First-principles data

amorphous InGaZnO4 of low density (5.53 g/cm³), O atom (bonded to 2 Ga and 2 Zn; to 2 Ga and 3 Zn without the defect; 3.51 Å from the defect) at interstitial H (charge -1; as a hydroxyl; nearest metals Zn at 2.4 Å, Zn at 2.4 Å, Ga at 2.5 Å, In at 2.9 Å and Ga at 2.9 Å)
functional: DFT (r2SCAN)
remark: such values missed their lab check; a learned potential made the glass; metals trap two of the electrons, and in HSE06 such forms are almost never as stable as charge +1; includes a lasting rearrangement of the glass
quadrupole coupling C_Q of ¹⁷O: 1.04 MHz
field-gradient asymmetry η: 0.57

amorphous In-Ga-Zn-O (In:Ga:Zn = 2:1:1), O atom (bonded to 1 Ga and 2 Zn; 3.24 Å from the defect) at an O vacancy holding one H (charge +1; as H on metal; the missing O was bonded to 1 In, 1 Ga and 1 Zn; nearest metals Ga at 1.8 Å, In at 2.3 Å, Zn at 2.6 Å, Ga at 3.3 Å and Zn at 3.5 Å)
functional: HSE06 on r2SCAN geometries
remark: such values missed their lab check; a learned potential made the glass
quadrupole coupling C_Q of ¹⁷O: 4.49 MHz

amorphous Ga2O3, O atom (bonded to 3 Ga at 1.83 to 1.99 Å) (the 2nd highest in coupling of 3 such), defect-free, quenched sample 2
functional: r2SCAN with semicore states
remark: such values missed their lab check; a learned potential made the glass
quadrupole coupling C_Q of ¹⁷O: 5.68 MHz

a-InGaO (In:Ga = 1:1), O atom (bonded to 2 In and 1 Ga; 3.66 Å from the defect) at interstitial H (charge +1; as a hydroxyl; nearest metals In at 2.6 Å, In at 2.7 Å, Ga at 2.8 Å, In at 2.8 Å and Ga at 2.9 Å)
functional: LAK on r2SCAN geometries
remark: such values missed their lab check; a learned potential made the glass
quadrupole coupling C_Q of ¹⁷O: 5.23 MHz

amorphous In-Ga-Zn oxide (In:Ga:Zn = 3:2:1), O atom (bonded to 4 In at 2.23 to 2.33 Å), defect-free, quenched sample 1
functional: DFT (r2SCAN)
remark: such values missed their lab check; a learned potential made the glass
quadrupole coupling C_Q of ¹⁷O: -1.82 MHz
field-gradient asymmetry η: 0.67

amorphous In-Ga-Zn-O (In:Ga:Zn = 5:1:6), O atom (bonded to 1 In, 1 Ga and 1 Zn; 3.04 Å from the defect) at interstitial H (charge +1; as a hydroxyl; nearest metals Zn at 2.6 Å, In at 2.7 Å, In at 2.7 Å, In at 2.9 Å and Zn at 2.9 Å)
functional: HSE06 on r2SCAN geometries
remark: such values missed their lab check; a learned potential made the glass
quadrupole coupling C_Q of ¹⁷O: 5.22 MHz

amorphous In-Ga-Zn-O (In:Ga:Zn = 4:1:1), O atom (bonded to 3 In and 1 Zn; 3.09 Å from the defect) at an O vacancy (charge +2; the missing O was bonded to 3 In and 1 Zn; nearest metals In at 2.4 Å, In at 2.6 Å, Zn at 2.6 Å, In at 2.7 Å and In at 3.3 Å)
functional: HSE06 on r2SCAN geometries
remark: such values missed their lab check; a learned potential made the glass
quadrupole coupling C_Q of ¹⁷O: 4.43 MHz

a-InZnO (In:Zn = 1:3), O atom (bonded to 4 Zn; 2.86 Å from the defect) at interstitial H (charge -1; as H on metal; nearest metals Zn at 1.7 Å, Zn at 1.8 Å, In at 2.7 Å, Zn at 2.7 Å and Zn at 2.9 Å)
functional: DFT (r2SCAN)
remark: such values missed their lab check; a learned potential made the glass; usually not the lowest form at this charge; the sign means little, as η is near 1
quadrupole coupling C_Q of ¹⁷O: -2.21 MHz
field-gradient asymmetry η: 0.99

amorphous In-Ga-Zn-O (In:Ga:Zn = 1:3:2), O atom (bonded to 1 In and 2 Ga; 2.48 Å from the defect) at an O vacancy (charge +2; the missing O was bonded to 1 In, 1 Ga and 1 Zn; nearest metals In at 2.4 Å, Zn at 2.4 Å, Ga at 3.2 Å, Ga at 3.3 Å and In at 3.4 Å)
functional: DFT (r2SCAN)
remark: such values missed their lab check; a learned potential made the glass; includes a lasting rearrangement of the glass
quadrupole coupling C_Q of ¹⁷O: 6.71 MHz
field-gradient asymmetry η: 0.56

amorphous In-Zn oxide (In:Zn = 5:1), O atom (bonded to 4 In at 2.04 to 2.43 Å), defect-free, quenched sample 1
functional: DFT (r2SCAN)
remark: such values missed their lab check; a learned potential made the glass
quadrupole coupling C_Q of ¹⁷O: 3.25 MHz
field-gradient asymmetry η: 0.88

amorphous In-Ga-Zn-O (In:Ga:Zn = 4:2:3), O atom (bonded to 1 In, 1 Ga and 2 Zn; 3.56 Å from the defect) at an O vacancy holding one H (charge +1; as H on metal; the missing O was bonded to 2 In and 2 Ga; nearest metals Ga at 1.8 Å, Ga at 2.1 Å, In at 2.5 Å, In at 2.5 Å and Zn at 3.2 Å)
functional: DFT (r2SCAN)
remark: such values missed their lab check; a learned potential made the glass
quadrupole coupling C_Q of ¹⁷O: -2.37 MHz
field-gradient asymmetry η: 0.67

amorphous In-Ga-Zn-O (In:Ga:Zn = 2:2:1), O atom (bonded to 4 In at 2.10 to 2.65 Å), defect-free, quenched sample 7
functional: DFT (r2SCAN)
remark: such values missed their lab check; a learned potential made the glass
quadrupole coupling C_Q of ¹⁷O: 3.36 MHz
field-gradient asymmetry η: 0.56

a-InGaO (In:Ga = 2:1), O atom (bonded to 2 In and 1 Ga; 3.54 Å from the defect) at an O vacancy (charge 0; the missing O was bonded to 1 In and 2 Ga; nearest metals Ga at 2.0 Å, In at 2.1 Å, Ga at 2.3 Å, In at 2.4 Å and In at 3.2 Å)
functional: DFT (r2SCAN)
remark: such values missed their lab check; a learned potential made the glass
quadrupole coupling C_Q of ¹⁷O: 5.28 MHz
field-gradient asymmetry η: 0.46

a-InGaO (In:Ga = 1:2), O atom (bonded to 2 In and 1 Ga; 3.67 Å from the defect) at interstitial H (charge -1; as a hydroxyl; nearest metals Ga at 2.4 Å, In at 2.5 Å, In at 2.8 Å, Ga at 2.9 Å and Ga at 3.0 Å)
functional: LAK on r2SCAN geometries
remark: such values missed their lab check; a learned potential made the glass; it may ionize in a larger cell; metals trap two of the electrons, and in HSE06 such forms are almost never as stable as charge +1
quadrupole coupling C_Q of ¹⁷O: 4.88 MHz

amorphous Ga-Zn oxide (Ga:Zn = 5:1), O atom (bonded to 2 Ga and 1 Zn at 1.81 to 1.99 Å), defect-free, quenched sample 2
functional: LAK on r2SCAN geometries
remark: such values missed their lab check; a learned potential made the glass
quadrupole coupling C_Q of ¹⁷O: 5.27 MHz

amorphous In-Ga-Zn-O (In:Ga:Zn = 2:1:2), O atom (bonded to 3 In and 1 Zn at 2.02 to 2.24 Å), defect-free, quenched sample 2
functional: LAK on r2SCAN geometries
remark: such values missed their lab check; a learned potential made the glass
quadrupole coupling C_Q of ¹⁷O: -2.14 MHz